compound & space group & system & method & cell volume per atom [Å3/atom] \\
\hline
SnSi2Ge3 & Cc & -0.75% biaxial strain in the (001) plane & r2SCAN & 23 \\